Calculations on Cr hopping between interstitial positions in tetragonal SnO (space group P4/nmm) (tetragonal, neutral charge state, unpaired electrons: 2) with r2SCAN meta-GGA (remark: At the lowest form or the saddle a carrier is only weakly bound, and spreads over much of the supercell; If the spin changes on the way, to 4 unpaired electrons, the barrier in r2SCAN in the smaller cell could be as low as 1.52 eV) yield a migration barrier (within the (0 0 1) plane) of 2.12 eV and a upper bound on the migration barrier (in all three dimensions) of 2.44 eV.

With HSE06 hybrid DFT, we obtain for Al migration by the vacancy mechanism in HfO2 (space group Pca21) (polar orthorhombic, on Hf's site, paired with a vacancy of Hf, charge -5) (remark: The guest and the vacancy have formal charges of one sign, so they may repel, and be kept together only by the definition) a migration barrier (along [0 0 1]) of 2.29 eV and a top of the highest hop in which the guest moves of 1.31 eV.

Calculations on V_La migration in tetragonal La4Cu3Bi8 (space group P-4m2) (path: the easiest) with r²SCAN+rVV10 on a learned potential's paths yield a migration barrier of 2.64 eV.

Calculations on N migration by the interstitial mechanism in InGaZnO4 (ordered crystalline, charge +3) with RPA+ on r²SCAN's orbitals (remark: this method missed its lab check) yield a migration barrier (along [0 1 0]) of 0.90 eV.